First-principles data

Crystal & Symmetry & Case & Functional & Remark & Result \\
\hline
Pd$_{4}$Ag$_{5}$ & No. 71 & +1.5% equibiaxial strain in (100) & PBEsol & - & N(E) within ~0.2 eV of E$_{F}$ 0.485 states/eV per atom; strain energy per atom 5.367 meV/atom; mean in-plane stress (negative in compression) 3.501 GPa \\
AuCu3-type uranium trialuminide & - & +2.25% [001] uniaxial strain, lateral dimensions fixed & PBEsol & not the ground state & lowest optical phonon frequency at Γ (imaginary shown as negative) 173.2 cm^-1 \\